{"compound": "ScMn2In4", "space_group": "#139", "method": "DFT (r2SCAN)", "average nearest-neighbor distance [Å]": 2.907, "lattice constant a [Å]": 7.140, "unit cell dimension c [Å]": 5.673, "average distance from the In site to its 9 nearest neighbors [Å]": 2.946}
{"compound": "Fe6PtGe", "space_group": "#123", "method": "PET-OMat-S (machine-learned potential)", "V/N [Å^3/atom]": 12.5}
{"compound": "ordered Al0.6In0.4N", "space_group": "#71", "method": "SevenNet-0 (machine-learned potential)", "formation energy per atom [eV/atom]": -0.44}
{"compound": "MnRh2S4", "space_group": "#227", "method": "DFT (LDA)", "calculated band gap [eV]": 0.52}